DFT results

r2SCAN+rVV10 shifted to the HSE06 gap predicts that beryllium phosphinate (Be(H2PO2)2) [P41212, no. 92] has an index of refraction at 589 nm for light polarized perpendicular to the c-axis of 1.60 and a RI at 589 nm (along c) of 1.58.

DFT (r2SCAN) predicts that CrAsTe [P213, no. 198] has a dNN(Cr–As) of 2.58 angstrom and a dNN(As–Te) of 2.62 angstrom.

DFT (r2SCAN) gives Zr13Hf2 [P-1, no. 2] a mean net atomic charge of Hf from Bader analysis of -1.00 e and a mean net atomic charge of Zr from Bader analysis of 0.15 e.

DFT (r2SCAN) predicts that Ca2NiRuGe2 [P-4m2] has an imaginary part of the interband dielectric function at 3 eV of 8.8 and an imaginary part of the interband dielectric function at 5 eV of 5.2.